DFT results

Task: estimate the r²SCAN+rVV10 result for an unsupported 6-cation-layer slab model of the brookite TiO2 (010) surface (top and bottom surfaces each with 5 H2O added per 47 Å², Miller indices of the 9.2 × 5.4 × 5.1 Å cell) (remark: not checked against measurements; some molecules are loosely bound and turn easily; sensitive to the arrangement of H).
Answer: absolute vacuum-level difference between the two surfaces 0.00 eV and ionization potential change ΔI compared with the bare slab (bulk valence band top to vacuum level, both faces averaged) -0.34 eV